Crystal; Symmetry; Theory; Result
SnAs₂; Pbam, No. 55; r2SCAN+rVV10; band centre from the valence band top (filled shells, As 4p) -2.87 eV
Cu₆SnWS₈; P4̄m2, No. 115; DFT (r2SCAN); "mean Bader charge (Cu) 0.57 e; mean Bader charge (Sn) 1.54 e; mean Bader charge (W) 1.70 e; mean Bader charge (S) -0.84 e"
Ag3TaS4; P-43m; r2SCAN+rVV10; "bulk over shear modulus 2.44; longitudinal sound speed 2.88 km/s; transverse sound speed 1.48 km/s; mean sound speed 1.66 km/s; Debye temperature 165 K; minimum lattice thermal conductivity 0.36 W/(m K)"
Y6CuTe5; C2/m; r2SCAN+rVV10; resistivity times mean free path along worst axis 47.2 ×10⁻¹⁶ Ω m²
CsCdUTe3; Cmcm; r2SCAN+rVV10; "energy above hull 0.0 meV/atom; cohesive energy 3.65 eV/atom; density 6.24 g/cm³; formation energy with spin-orbit coupling -1.012 eV/atom"
NiGeS; Pca21; DFT (r2SCAN); r2SCAN gap without the coupling 0.19 eV
Mn2FeIr; I-4m2; DFT (r2SCAN); "wavelength (dip in reflectance) 440 nm; reflectance (dip in reflectance) 54 %"
Ba₃Fe₂GaO₉; P3̄m1, No. 164; r2SCAN+U; "states at the Fermi level per eV per atom of its element (Ba 5d) 0.014; states at the Fermi level per eV per atom of its element (Fe 3d) 0.14; states at the Fermi level per eV per atom of its element (Ga 4s) 0.009; states at the Fermi level per eV per atom of its element (Ga 4p) 0.021; states at the Fermi level per eV per atom of its element (O 2p) 0.48"